- non-crystalline InGaZnO4, In atom (bonded to 6 O; 2.89 Å from the defect) at interstitial H (charge +1; as a hydroxyl; nearest metals Zn at 2.4 Å, In at 2.7 Å, In at 2.9 Å, Zn at 2.9 Å and In at 2.9 Å): LAK on r²SCAN geometries (remark: such values missed their lab check, which had only other elements; a learned potential made the glass; includes a lasting rearrangement of the glass) ¹¹⁵In nuclear quadrupole coupling constant (C_Q) 186 MHz